Calculated properties

D022 Al3Ta [I4/mmm], D022 structure
functional: r²SCAN+SOC
remark: not checked against measurements
ballistic conductance per unit area across the (001) plane: 0.0918 ×10¹⁵ S/m²
ballistic conductance per unit area across the (100) plane: 0.0958 ×10¹⁵ S/m²
ballistic conductance per unit area across the (110) plane: 0.0927 ×10¹⁵ S/m²
ballistic conductance per unit area across the (101) plane: 0.0989 ×10¹⁵ S/m²
ballistic conductance per unit area across the (111) plane: 0.0953 ×10¹⁵ S/m²
average Sharvin conductance per unit area over all plane orientations: 0.0981 ×10¹⁵ S/m²

polar orthorhombic (Pca21) ZrO2 with Al on 12.5% of the cation sites and Nb on 12.5% of the cation sites, stress-free, one quasi-random Zr24Al4Nb4O64 cell, single domain, axis 1 the long one and 3 along the polarization as counted from fluorite
functional: LDA
remark: not checked against measurements
C11: 297 GPa
C22: 358 GPa
C33: 352 GPa
C23: 121 GPa
C13: 77 GPa
C12: 113 GPa

dissociative electron attachment to gas-phase NiFCl yielding F⁻ and NiCl
functional: r²SCAN-D4//ωB97X-D3(BJ)
remark: not checked against measurements
0 K thermochemical threshold energy: 1.82 eV

Mo grown pseudomorphically on Au(100), film thickness of 3 monolayers
functional: r²SCAN+rVV10
vacuum level relative to the Fermi level: 4.22 eV
d_min(first layer–Au_sub): 2.86 Å
Bader charge q per atom, first atomic layer: 0.41 e
surface-layer spin moment per atom, magnitude, from Hirshfeld analysis: 0.00 Bohr magnetons
Ed − EF of the surface layer: -0.02 eV

amorphous In-Ga-Zn oxide (In:Ga:Zn = 1:3:2), O atom (bonded to 1 In and 2 Zn; 3.84 Å from the defect) at interstitial H (charge -1; as a hydroxyl; nearest metals Zn at 2.4 Å, Zn at 2.5 Å, Ga at 2.5 Å, Zn at 2.8 Å and In at 3.1 Å)
functional: LAK on r²SCAN geometries
remark: such values missed their lab check; a learned potential made the glass; metals trap two of the electrons, and in HSE06 such forms are almost never as stable as charge +1; includes a lasting rearrangement of the glass
¹⁷O quadrupolar coupling constant C_Q: 5.06 MHz

substitutional N at the O site in a-InGaZnO with In:Ga:Zn = 1:4:1, O site, host d(O–Ga) = 1.85, 1.90, 2.13 Å and d(O–Zn) = 2.20 Å, EF = E_CBM, μ = ½E(N2) and ½E(O2)
functional: HISS
remark: a learned potential made the glass; not checked against measurements, and a related check on crystals missed; one site in one model; includes a lasting rearrangement of the glass
energy of formation for charge state +1: 5.98 eV

amorphous In-Ga-Zn oxide (In:Ga:Zn = 3:1:2), Ga atom (bonded to 4 O; 3.79 Å from the defect) at interstitial H (charge -1; as H on metal; nearest metals Zn at 1.7 Å, Zn at 1.7 Å, In at 3.0 Å, In at 3.2 Å and Ga at 3.3 Å)
functional: r²SCAN
remark: such values missed their lab check; a learned potential made the glass; the structure isn't a minimum in HSE06; usually not the lowest form at this charge; includes a lasting rearrangement of the glass
NQCC C_Q for Ga-71: -13.1 MHz
EFG asymmetry parameter η: 0.30

hydrogen-covered (110) surface of silicon, neutral Al atom on Si's site, 1.25 nm² supercell
functional: rev-vdW-DF2//r²SCAN+rVV10
remark: r2SCAN+rVV10 missed its lab check
segregation energy from the sixth atomic layer to the top atomic layer (negative if favourable): 0.19 eV
segregation energy from the sixth atomic layer to the second atomic layer (negative if favourable): 0.04 eV
segregation energy from the sixth atomic layer to the third atomic layer (negative if favourable): 0.02 eV
segregation energy from the sixth atomic layer to the fourth atomic layer (negative if favourable): -0.01 eV
segregation energy from the sixth atomic layer to the top atomic layer, with that site's H gone to the gas as ½ H2 (negative if favourable): -0.05 eV